Simulation summary

According to DFT-HSE06, AuCu (space group R-3m) has a density of states within about 0.2 eV of the Fermi level of 0.231 states/eV per atom and a mean Fermi velocity of 14.14 10⁵ m/s.